Simulation summary

r²SCAN+rVV10 run on Tl2InSe3 (#15) finished: (ρλ)_max (worst transport axis) = 126 ×10⁻¹⁶ Ω m²
DFT-r2SCAN run on Ca6Au2P (P21/c) finished: (ρλ)_max (worst transport axis) = 52.7 ×10⁻¹⁶ Ω m²
DFT-r2SCAN run on Zr4PdAs (#124) finished: (ρλ)_max (worst transport axis) = 18.8 ×10⁻¹⁶ Ω m²
r²SCAN+rVV10 run on Eu2Cl5 (#15) finished: (ρλ)_max (worst transport axis) = 270 ×10⁻¹⁶ Ω m², current spin polarisation P = 100 %
DFT-r2SCAN run on La2ScAg2 (#127) finished: (ρλ)_max (worst transport axis) = 26.3 ×10⁻¹⁶ Ω m²
DFT-r2SCAN run on Rh6Sn5B2 (#189) finished: (ρλ)_max (worst transport axis) = 25.0 ×10⁻¹⁶ Ω m²
DFT-r2SCAN run on YNi5Zn7 (#44) finished: (ρλ)_max (worst transport axis) = 22.8 ×10⁻¹⁶ Ω m²
DFT-r2SCAN run on BaMgRu2Ge2 (P4mm) finished: (ρλ)_max (worst transport axis) = 35.2 ×10⁻¹⁶ Ω m²
r²SCAN+rVV10 run on Tl2PaSn2S6 (#12) finished: (ρλ)_max (worst transport axis) = 168 ×10⁻¹⁶ Ω m²
DFT-r2SCAN run on HfZrPd2Cu2Ga2 (#115) finished: (ρλ)_max (worst transport axis) = 17.4 ×10⁻¹⁶ Ω m²
r²SCAN+rVV10 run on Ba2Y2Bi2S (#139) finished: (ρλ)_max (worst transport axis) = 46.2 ×10⁻¹⁶ Ω m²
DFT-r2SCAN run on Y3Ni8Zn (#160) finished: (ρλ)_max (worst transport axis) = 18.1 ×10⁻¹⁶ Ω m²
DFT-r2SCAN run on ErMgSn (I4/mmm) finished: (ρλ)_max (worst transport axis) = 55.2 ×10⁻¹⁶ Ω m²
DFT-r2SCAN run on La4NiRu2 (#43) finished: (ρλ)_max (worst transport axis) = 42.0 ×10⁻¹⁶ Ω m²
DFT-r2SCAN run on V2Ni9Ga (#123) finished: (ρλ)_max (worst transport axis) = 36.5 ×10⁻¹⁶ Ω m², current spin polarisation P = 20 %
DFT-r2SCAN run on Ca7Pt4Sn13 (#83) finished: (ρλ)_max (worst transport axis) = 48.8 ×10⁻¹⁶ Ω m²